Computed values

At the r2SCAN+D3(BJ) level, YOH (R-3m) shows a static dielectric constant of 14.
At the r2SCAN level, CsNaO₂Zn (C2/c, #15) shows a static dielectric constant of 11.
At the PBEsol level, YSi2NbO8 (I-4m2) shows a static dielectric constant of 14.
According to r2SCAN, BaBiFMg (P4/nmm, #129) has a static dielectric constant of 15.